## bare β-Si3N4(10-10), surface Si atom (bonded to 3 N, and to S of the adsorbate; 0.3 Å above the adsorbate-free surface's top heavy atom) beside intact adsorbed EtSH, coverage 0.76 per nm²
r²SCAN ΔSCF on r²SCAN+rVV10 geometries results
remark: its lab check passed, but had no case like this
Si 2p3/2 BE (vs. E_vac of the adsorbate-free surface, one-point calibration to experiment): 108.02 eV
Si 2p3/2 relative binding energy (substrate line set to zero): 0.63 eV
Si 2p3/2 BE shift from the substrate line (initial-state part only): 0.64 eV
final-state term of ΔEB(Si 2p3/2) relative to the substrate peak: -0.01 eV

## low-cristobalite SiO2(101) with surface fluorine at an areal density of 4.9 nm⁻², surface Si atom (bonded to 3 O, and to N of the adsorbate; 1.8 Å below the adsorbate-free surface's top heavy atom) beside reacted Zr(NMe2)4 (split into C6H18FN3Zr (with F from the slab, on O and Si) and C2H6N (on Si)), areal coverage of 0.61 per square nanometer
PBEsol ΔSCF on r²SCAN+rVV10 geometries results
remark: its lab check passed, but had no case like this; other products may be lower
Si 2p3/2 BE (vs. E_vac of the adsorbate-free surface, one-point calibration to experiment): 108.86 eV
Si 2p3/2 relative binding energy (substrate line set to zero): -0.64 eV